formula  space group  theory  incompressibility [GPa]
Y2ScIn3Se6  C2/m  PET-OMat-S (machine-learned potential)  38